First-principles data

LaCuBi2(001) slab (P4/nmm) by BEEF-vdW, on RPBE's structures -> E_ads(H) from BEEF-vdW 0.14 eV
NiAs2 (Pbca), (001) surface by BEEF-vdW, on RPBE's structures -> E_ads(H) from BEEF-vdW 0.25 eV